Computed values

* SrZrGeO5 (space group C2/c), window: 50 90: HSE06 HSE06 frequency of the strongest IR mode between 50 and 90 cm⁻¹ 57 cm-1, intensity of the strongest IR band between 50 and 90 cm⁻¹ (HSE06) 72 km/mol per formula unit, volume-normalized sum of IR mode intensities from 50 to 90 cm⁻¹ calculated with HSE06 0.64 km/mol per Å³, intensity of the strongest IR band between 50 and 90 cm⁻¹ relative to the total intensity of the whole IR spectrum (HSE06) 1 %, highest zone-centre vibrational wavenumber from HSE06, excluding the LO shift 865 cm-1